Simulation summary

Q: What does r²SCAN give for RuPt3Al4 in P4/mmm?
A: The bulk elastic modulus is 211 GPa.

Q: What does HSE give for Lu2GaSi2 in Immm?
A: The calculated energy gap is 0.00 eV.

Q: What does PET-MAD-S 1.6+D3(BJ) (machine-learned potential) give for In3GaAs3Sb in Cm?
A: The enthalpy of formation is -0.30 eV per atom.

Task: estimate the GGA-PBEsol result for NiAgCu2 in P2/m.
Answer: mean atomic volume 12.5 Å³ per atom